Within r2SCAN meta-GGA, Sr2CuAu3Al4 (No. 115) is found to have a nearest-neighbour Au–Al distance of 2.55 Å, a nearest-neighbour Cu–Al distance of 2.55 Å and a nearest-neighbour Sr–Au distance of 3.39 Å.

YZrRu4 (No. 216) was studied in r2SCAN meta-GGA, where its nearest-neighbour Ru–Ru distance equals 2.61 Å, its nearest-neighbour Y–Ru distance equals 3.07 Å and its nearest-neighbour Zr–Ru distance equals 3.07 Å.

Within r2SCAN meta-GGA, Sc2ZrPd4Si4 (No. 71) is found to have a nearest-neighbour Pd–Si distance of 2.41 Å, a nearest-neighbour Sc–Si distance of 2.85 Å and a nearest-neighbour Zr–Si distance of 2.86 Å.

Within r2SCAN+rVV10, C11H13BrN2O2 (No. 4) is found to have a nearest-neighbour H–O distance of 1.00 Å, a nearest-neighbour H–N distance of 1.01 Å, a nearest-neighbour C–H distance of 1.08 Å, a nearest-neighbour C–O distance of 1.22 Å, a nearest-neighbour C–N distance of 1.37 Å and a nearest-neighbour C–C distance of 1.38 Å.

Within r2SCAN meta-GGA, V2W3Mo (No. 12) is found to have a nearest-neighbour V–V distance of 2.63 Å, a nearest-neighbour V–Mo distance of 2.65 Å, a nearest-neighbour V–W distance of 2.66 Å and a nearest-neighbour W–Mo distance of 2.69 Å.

Within r2SCAN meta-GGA, Sc3Ni6Si2 (No. 229) is found to have a nearest-neighbour Ni–Si distance of 2.33 Å and a nearest-neighbour Sc–Ni distance of 2.69 Å.

Within r2SCAN meta-GGA, Mn2Ga (Pnma) is found to have a nearest-neighbour Mn–Ga distance of 2.57 Å.

Within r2SCAN meta-GGA, PdSbF6 (Fm-3m) is found to have a nearest-neighbour Sb–F distance of 1.95 Å and a nearest-neighbour Pd–F distance of 2.25 Å.

Within r2SCAN+rVV10, Ga2SbTe4Cl7 (No. 14) is found to have a nearest-neighbour Ga–Cl distance of 2.15 Å, a nearest-neighbour Te–Te distance of 2.70 Å and a nearest-neighbour Sb–Te distance of 2.84 Å.

Within r2SCAN meta-GGA, La2PdN2 (No. 139) is found to have a nearest-neighbour Pd–N distance of 2.13 Å and a nearest-neighbour La–N distance of 2.37 Å.

TiTaW (No. 156) was studied in r2SCAN meta-GGA, where its nearest-neighbour Ta–W distance equals 2.75 Å and its nearest-neighbour Ti–W distance equals 2.76 Å.

CoCu14Al (No. 38) was studied in r2SCAN meta-GGA, where its nearest-neighbour Cu–Cu distance equals 2.51 Å and its nearest-neighbour Co–Al distance equals 2.52 Å.

Within r2SCAN meta-GGA, Mg4Pd3As (R-3m) is found to have a nearest-neighbour Mg–Pd distance of 2.69 Å and a nearest-neighbour Mg–As distance of 2.80 Å.

Within r2SCAN+rVV10, C12H28N6NiO6 (No. 2) is found to have a nearest-neighbour N–H distance of 1.01 Å, a nearest-neighbour H–C distance of 1.09 Å, a nearest-neighbour N–O distance of 1.24 Å, a nearest-neighbour C–O distance of 1.42 Å, a nearest-neighbour N–C distance of 1.47 Å and a nearest-neighbour N–Ni distance of 2.05 Å.

Within r2SCAN+rVV10, RbCu2AuS2 (No. 12) is found to have a nearest-neighbour Cu–S distance of 2.16 Å, a nearest-neighbour Au–S distance of 2.36 Å and a nearest-neighbour Rb–S distance of 3.38 Å.

BiMnGeO5 (No. 15) was studied in r2SCAN+U, where its nearest-neighbour Ge–O distance equals 1.75 Å, its nearest-neighbour Mn–O distance equals 1.90 Å and its nearest-neighbour Bi–O distance equals 2.16 Å.

Within r2SCAN meta-GGA, RbNa2BiF6 (No. 146) is found to have a nearest-neighbour Bi–F distance of 2.20 Å, a nearest-neighbour Na–F distance of 2.23 Å and a nearest-neighbour Rb–F distance of 2.72 Å.

Pd6GaSb2 (No. 189) was studied in r2SCAN meta-GGA, where its nearest-neighbour Pd–Ga distance equals 2.53 Å and its nearest-neighbour Pd–Sb distance equals 2.64 Å.

CaCuAu4Al2 (No. 166) was studied in r2SCAN meta-GGA, where its nearest-neighbour Au–Al distance equals 2.62 Å, its nearest-neighbour Cu–Au distance equals 2.63 Å and its nearest-neighbour Ca–Au distance equals 3.11 Å.

Within r2SCAN meta-GGA, NiPtCu (No. 44) is found to have a nearest-neighbour Pt–Cu distance of 2.58 Å and a nearest-neighbour Ni–Cu distance of 2.60 Å.

MgInVO4 (No. 12) was studied in r2SCAN+U, where its nearest-neighbour Mg–O distance equals 1.97 Å, its nearest-neighbour V–O distance equals 2.05 Å and its nearest-neighbour In–O distance equals 2.14 Å.

Within r2SCAN meta-GGA, Ti2BiN (No. 194) is found to have a nearest-neighbour Ti–N distance of 2.13 Å and a nearest-neighbour Ti–Bi distance of 2.99 Å.

LaFeCo2 (No. 166) was studied in r2SCAN meta-GGA, where its nearest-neighbour Fe–Co distance equals 2.39 Å and its nearest-neighbour La–Co distance equals 2.81 Å.

LiAg2Br2Cl (Cmc21) was studied in r2SCAN+rVV10, where its nearest-neighbour Li–Cl distance equals 2.32 Å, its nearest-neighbour Li–Br distance equals 2.50 Å and its nearest-neighbour Ag–Cl distance equals 2.57 Å.